Simulation summary

Crystal  Space group  Case  Method  Remark  Result
NbFeCo₄  F4̄3m, cubic  -  PBEsol  -  density of states within about 0.4 eV of the Fermi level 1.281 states/eV per atom; spin polarisation near the Fermi level -54.34 %; largest spin moment on one atom 2.596 μB
LaAg₂Sn  P6₃/mmc, hexagonal  -  r²SCAN  -  density of states within about 0.2 eV of the Fermi level 0.680 states/eV per atom
Sc₆ZnBi₂ (101̄0)  P6̄2m, hexagonal  13.5-Å-thick slab  r²SCAN  -  density of states within about 0.2 eV of the Fermi level 1.348 states/eV per atom
BiSBr  P2₁/m, monoclinic  neutral S-site vacancy, 24-atom cell, μi = μi(pure element)  r2SCAN+D3(BJ)  -  formation energy 1.7 eV
MoWSi6C8  Amm2  -  MACE-MPA-0 (machine-learned potential)  -  transverse speed of sound in a polycrystal 4.337 km/s; elastic Debye temperature 639.8 K
Au₅CuBi₄  -  (110)-oriented film, roughly 12 Å in thickness, outermost Bi sites occupied by As  r²SCAN  -  work function 4.7 eV
CaTiN₂  Pmmn, orthorhombic  Si replacing N (6-fold site), substituted fraction x = 1/16  PBEsol  doubtful  net spin moment of the cell 0.119 μB; largest spin moment on one atom 0.032 μB
BaYCuTe₃  Cmcm, orthorhombic  Br replacing Te (6-fold site), substituted fraction x = 1/18  HSE06  -  computed widest gap near the Fermi level 1.202 eV; computed gap between filled and empty levels 0.000 eV